Task: estimate the DFT-r2SCAN result for Sn3SiO8 (Immm).
Answer: compression modulus 220 GPa

Q: What does DFT-r2SCAN give for ScFe10Si2 (Immm)?
A: The compression modulus is 149 GPa.

Q: What does DFT-r2SCAN give for cubic In7Pt3 (Im-3m, No. 229)?
A: The compression modulus is 103 GPa.

Q: What does DFT-r2SCAN give for trigonal Cr2O9Sc4 (P-3c1, No. 165)?
A: The compression modulus is 199 GPa.

Task: estimate the DFT-r2SCAN result for Sc7In3N2 (Cmmm).
Answer: compression modulus 97 GPa

Q: What does r2SCAN+rVV10 give for tetragonal aluminium orthophosphate (I-4, No. 82)?
A: The compression modulus is 22 GPa.
Experiment gives AlPO4 (berlinite, P3121) a bulk modulus of 36 GPa (single crystal, isothermal, pressure derivative assumed 4, static compression).

Task: estimate the DFT-r2SCAN result for cubic Ag2AlSc (Fm-3m, No. 225).
Answer: compression modulus 105 GPa

Task: estimate the r2SCAN+rVV10 result for rhombohedral elemental phosphorus.
Answer: compression modulus 66 GPa
In the lab, it shows a bulk modulus of 46 GPa (rhombohedral, powder, high-pressure phase, extrapolated to zero pressure, diamond anvil XRD).

Q: What does DFT-r2SCAN give for orthorhombic Sr4Zn (Cmcm, No. 63)?
A: The compression modulus is 14 GPa.

Task: estimate the DFT-r2SCAN result for monoclinic C3Cr2V2 (C2/m, No. 12).
Answer: compression modulus 200 GPa

Task: estimate the DFT-r2SCAN result for orthorhombic Al5AsRu6 (Immm, No. 71).
Answer: compression modulus 226 GPa

Task: estimate the r2SCAN+U result for cubic BrCrCu6O8 (Fm-3m, No. 225).
Answer: compression modulus 168 GPa